We ran HSE06 on Na2Cr2O7 in C2/m and found that its calculated bandgap is 3.94 eV.
When PdZr2S4 in Pm is calculated with HSE06, the calculated E_g^dir is 1.41 eV.
When BaPb2Sb2 in R-3m is calculated with r2SCAN+rVV10, the ΔH_f is -0.60 eV/atom.
When Zr6OsSb2 in P-62m is calculated with PBEsol, the volume per atom is 21.2 A^3/atom.
We ran r2SCAN+rVV10, from the optical spectrum on LuTe3 in P4/nmm and found that its conduction-electron plasma energy is 6.02 eV.
When Ho2CrO6 in C2/c is calculated with r2SCAN, the volumetric mass density is 7.36 g/cc and the formation energy with respect to competing phases is -7 meV atom⁻¹.
We ran G0W0 with spin-orbit coupling on SnBrF in P4/nmm and found that its calculated bandgap is 3.31 eV.
When Li2Cd3SiAs4 in C2 is calculated with r2SCAN with independent particles and r2SCAN's gap, where absorption reaches 1 per μm, the E(α = 1 μm⁻¹) is 0.76 eV.
We ran r2SCAN+D4 on Ag2HgGeF8 in P2 and found that its total magnetic moment per atom is 0.00 μB/atom.
When NaBiO3 in Fd-3m is calculated with r2SCAN, the high-frequency dielectric constant ε_∞ is 4.61, the minimum optical vibrational frequency is 79 cm^-1, the highest zone-centre vibrational frequency including the LO shift is 697 cm^-1 and the in-phase vibration frequency of Na and its periodic replicas is 129 cm^-1.
When Ca2BN2 in I4/mmm is calculated with r2SCAN, the total magnetic moment per atom is 0.15 μB/atom.
We ran r2SCAN+rVV10 with independent particles and r2SCAN+rVV10's gap, where absorption reaches 1 per μm on Ga2Se2S in Imm2 (remark: by direct transitions alone, 0.40 eV above the indirect gap) and found that its E(α = 1 μm⁻¹) is 2.21 eV.
We ran r2SCAN+rVV10 on Cs2AuF in Pmmm and found that its ΔH_f is -1.60 eV/atom.
We ran r2SCAN on Hf2V2AlC2N in P6_3/mmc and found that its ΔH_f is -1.00 eV/atom.
We ran r2SCAN+rVV10 on CaAc2Te7 in Pmmn and found that its volume per atom is 33.9 A^3/atom.
We ran phonons alone in r2SCAN, at 300 K on Li2MgAl in F-43m and found that its electron MFP at 300 K from r²SCAN is 16.7 nm.